Simulation summary

At the r2SCAN+rVV10 level, Th2LiI3 (space group I4/mmm) (remark: the magnetic order is undecided) shows a maximum local magnetic moment of 0.11 μB, a volume magnetization μ_0M of 0.03 T, a Fermi-level spin polarization magnitude of 0.00 % and a lowest energy among non-FM spin configurations, referenced to FM of 1 meV per magnetic atom. At the G0W0@r2SCAN (with r2SCAN's spin-orbit coupling added) level, orpiment (As2S3) (space group P21/c) shows a calculated minimum direct band gap (G0W0+SOC) of 3.22 eV and a lowest direct bandgap relative to the fundamental bandgap (one-shot GW with spin-orbit interaction) of 0.23 eV. According to DFT-r2SCAN, GaRhCoSc (space group F-43m) has a formation enthalpy of -0.67 eV atom⁻¹. According to DFT-r2SCAN, Sn2TlF5 (space group P3) has a modulus of rigidity (G) of 5 GPa and an elastic modulus (E) of 15 GPa. At the DFT-r2SCAN level, the (230) surface plane of Ga2CuPN4 (space group Pmn2_1) shows a surface energy γ of 1.55 J/m^2. According to DFT-r2SCAN, SnZrO3 (space group P2_1/c) has a magnetization M of 0.00 μ_B/atom. At the DFT-HSE06 level, PdPb15S32 (space group I4) shows an average volume per atom of 24.0 Å^3/atom. According to DFT-r2SCAN, the (211) surface of LiAc2AgO4 (space group P4/mmm) has a surface energy γ of 0.77 J/m^2.